Sc<sub>3</sub>Co<sub>8</sub>Al (R3m, rhombohedral) by r2SCAN => states at the Fermi level 1.05 per eV per atom
Y<sub>7</sub>Rh<sub>2</sub>Se<sub>2</sub> (Imm2, orthorhombic) by r2SCAN => states at the Fermi level 0.57 per eV per atom
Ag4Au3 (C2/m) by r2SCAN => states at the Fermi level 0.24 per eV per atom
ScMnB4 (Pbam) by r2SCAN => states at the Fermi level 0.25 per eV per atom
YRh<sub>2</sub>Sb<sub>2</sub> (P4/nmm, tetragonal) by r2SCAN => states at the Fermi level 0.49 per eV per atom
ScNi<sub>4</sub>Au (F-43m, cubic) by r2SCAN => states at the Fermi level 0.85 per eV per atom
SrGdFe4C4 (P4/mmm) by r2SCAN => states at the Fermi level 0.44 per eV per atom
HfCo<sub>2</sub>SiB (I4mm, tetragonal) by r2SCAN => states at the Fermi level 0.46 per eV per atom
LiCeZrS<sub>4</sub> (Imma, orthorhombic) by r2SCAN => states at the Fermi level 0.31 per eV per atom
PdBe<sub>5</sub> (F-43m, cubic) by r2SCAN => states at the Fermi level 0.15 per eV per atom
CaSc<sub>2</sub>Au<sub>4</sub>Al (R-3m, rhombohedral) by r2SCAN => states at the Fermi level 0.37 per eV per atom
Sr<sub>8</sub>Mg<sub>2</sub>Ag (C2/m, monoclinic) by r2SCAN => states at the Fermi level 1.19 per eV per atom